Crystal	Case	Method	Remark	Adsorption energy (negative if bound) [eV]
SiHCl3 adsorbed on amorphous SiO2 with 4.1 Si-CH3 per nm²	coverage 0.69 per nm², intact	RPBE-D3//r2SCAN+rVV10	not checked against measurements; one small patch, and a learned potential made the glass	-0.43
AlHMe2 adsorbed on Si(100)-(2×1), with one Cl on each dimer atom	0.85 intact molecules per nm²	HSE06-D3//r2SCAN+rVV10	not checked against measurements; counts from the monomer, though the vapour can be largely dimers; at best metastable, as a reacted form is lower in r2SCAN+rVV10	-0.49